DFT results

We ran ωB97X-D3(BJ) on gaseous TeMe(NHMe)⁺ (doublet, cation of: methyl(methylamido)tellurium) and found that its zero-point energy is 2.482 eV.
We ran ωB97M-V//ωB97X-D3(BJ) on F-atom loss on electron ionization of gaseous HfF<sub>3</sub>(OH) (products: HfF<sub>2</sub>(OH)⁺ + F + 2 e⁻) (remark: not checked against measurements) and found that its thermodynamic energy threshold E<sub>thr</sub> at 0 K is 14.35 eV.